Simulation summary

Within DFT (PBEsol), ordered Pd₂Ge₀.₅Si₀.₅ (Pmc2₁) is found to have a ΔH_f of -0.66 eV atom⁻¹. Within DFT (PBEsol), Bi1 Ni2 Y5 (I4/mcm) ((001) biaxial strain, ε = +2.4%) (remark: doubtful: the average over energy may be far from the value at the Fermi level itself, and can even change the other way) is found to have a DOS near E_F (about ±0.4 eV) of 1.030 states/eV per atom. HfWTi2O8 (Cm) (+3% uniaxial strain along [010]) was studied in r2SCAN meta-GGA, where its cell parameter a equals 12.12 Å, its b lattice parameter equals 4.051 Å, its lattice constant c equals 6.603 Å, its ρ equals 6.249 g/cc, its mean nearest-neighbor separation equals 1.909 Å and its minimum first-shell distance around O equals 1.756 Å. Cu2ScAlO4 (P2/m) was studied in MACE-MPA-0 (machine-learned potential), where its arithmetic mean of the Voigt and Reuss shear moduli equals 58.20 GPa, its polycrystalline Young's modulus (Hill) equals 154.3 GPa, its isotropic Poisson ratio (VRH) equals 0.326, its longitudinal acoustic velocity (polycrystalline average) equals 6.947 km s⁻¹, its speed of sound (shear waves, polycrystal) equals 3.532 km s⁻¹ and its Θ_D (elastic) equals 519.1 K. Within PET-OMat-S (machine-learned potential), Al4 Co1 Cu1 (P4/mmm) is found to have a volume per atom of 15.6 Å³/atom. Within r2SCAN+rVV10, 1T-vanadium(IV) sulfide (at the lattice parameters of CrS₂) is found to have a mean carrier speed at the Fermi energy of 1.498 10⁵ m/s and a maximum atom-resolved spin moment of 1.139 μB. ordered Zr₀.₅Ti₀.₅Nb₂N₃ (C2) was studied in DFT (PBEsol), where its DOS near E_F (about ±0.4 eV) equals 0.404 states/eV per atom. TiW (Cmmm) (+1.2% shear strain between [010] and [100]) was studied in r2SCAN meta-GGA, where its calculated bandgap energy equals 0.00 eV. ordered ReSe₀.₇₅Te₁.₂₅ (Pm) was studied in rev-vdW-DF2, where its volume per atom equals 23.5 Å³/atom. ordered Hf₀.₂₅Ti₀.₇₅N (Cmmm) was studied in DFT-LDA, where its DOS near E_F (about ±0.2 eV) equals 0.418 states/eV per atom. Within PBE0, titanium(IV) fluoride (TiF₄) (I4/mmm) is found to have a calculated smallest direct gap of 5.814 eV. Within LDA (VWN), Cu9 In2 Sn1 (P3̄m1) is found to have a DOS near E_F (about ±0.4 eV) of 0.281 states/eV per atom.